Simulation summary

Crystal & Method & Calculated band gap [eV] \\
\hline
zircon VGdO$_{4}$ & HSEsol & 4.6 \\